DFT results

Q: What does r2SCAN-L give for cubic InPdRuMg (space group F-43m) ((111)-plane biaxial strain: -0.8%)?
A: The volume is 16.1 Å3/atom.

Task: estimate the GGA-PBEsol result for tetragonal ordered Mg0.25Cd0.5Zn0.25Te (space group P-42m).
Answer: volume 32.3 Å3/atom